{"compound": "CaMg3CuSe5", "space_group": "Imm2", "method": "r2SCAN", "density of states N(E) averaged over approximately E_F ± 0.4 eV [states/eV per atom]": 0.361}
{"compound": "TaW3S7Se", "space_group": "Cm", "system": "Sb substituting for S (site 2 of 7), 1 in 14", "method": "r2SCAN+D3(BJ)", "density of states N(E) averaged over approximately E_F ± 0.4 eV [states/eV per atom]": 0.385}
{"compound": "MoAgCl6", "space_group": "R-3", "system": "tantalum-on-molybdenum substitution, substitution level 1/4", "method": "PBEsol+SOC", "density of states N(E) averaged over approximately E_F ± 0.4 eV [states/eV per atom]": 0.394, "net magnetic moment of the simulation cell (spin only) [μB]": 2.991, "maximum site-projected spin moment [μB]": 0.869, "maximum absolute local orbital moment [μB]": 0.126}
{"compound": "Pd7SnP2Te2", "space_group": "I4/mmm", "system": "chlorine-on-tellurium substitution, substitution level 1/4", "method": "HSE06", "remark": "doubtful: the average over energy may be far from the value at the Fermi level itself, and can even change the other way", "density of states N(E) averaged over approximately E_F ± 0.4 eV [states/eV per atom]": 0.291}
{"compound": "Ir5Ge7", "space_group": "I4mm", "system": "neutral germanium antisite on the iridium site (10-fold site), 36-site supercell", "method": "rev-vdW-DF2", "density of states N(E) averaged over approximately E_F ± 0.4 eV [states/eV per atom]": 0.231}
{"compound": "BaPtGaSnGe", "space_group": "Aem2", "method": "PBEsol", "density of states N(E) averaged over approximately E_F ± 0.4 eV [states/eV per atom]": 0.353, "arithmetic mean of the Voigt and Reuss shear moduli [GPa]": 38.88, "VRH Young's modulus [GPa]": 99.44, "polycrystalline Poisson's ratio ν (Hill average)": 0.279, "polycrystalline longitudinal sound velocity [km s⁻¹]": 3.836, "polycrystalline transverse sound velocity [km s⁻¹]": 2.124}
{"compound": "WOs2Sn", "space_group": "P4/mmm", "method": "r2SCAN-L", "density of states N(E) averaged over approximately E_F ± 0.4 eV [states/eV per atom]": 0.694}
{"compound": "YRh2Sn", "space_group": "I4/mmm", "system": "indium-on-tin substitution, substitution level 1/8", "method": "r2SCAN", "density of states N(E) averaged over approximately E_F ± 0.4 eV [states/eV per atom]": 0.399}
{"compound": "MgCuAs", "space_group": "P3m1", "system": "neutral missing arsenic atom (next to 6 Cu and 1 Mg), 54-site supercell", "method": "PBEsol", "remark": "doubtful: the average over energy may be far from the value at the Fermi level itself, and can even change the other way", "density of states N(E) averaged over approximately E_F ± 0.4 eV [states/eV per atom]": 0.146}
{"compound": "Ba2MgGa7", "space_group": "P-4m2", "system": "silver-on-magnesium substitution, substitution level 1/4", "method": "PBEsol", "density of states N(E) averaged over approximately E_F ± 0.4 eV [states/eV per atom]": 0.312}
{"compound": "ScZrSi", "space_group": "P31m", "system": "germanium-on-silicon substitution (next to 6 Sc and 3 Zr), substitution level 1/18", "method": "PBEsol", "density of states N(E) averaged over approximately E_F ± 0.4 eV [states/eV per atom]": 1.074}
{"compound": "Sr3Fe2GaO9", "space_group": "P-3m1", "system": "neutral missing iron atom, 45-site supercell", "method": "r2SCAN", "density of states N(E) averaged over approximately E_F ± 0.4 eV [states/eV per atom]": 0.290, "spin polarisation of the electronic states near the Fermi level [%]": -50.85, "net magnetic moment of the simulation cell (spin only) [μB]": 17, "maximum site-projected spin moment [μB]": 2.457}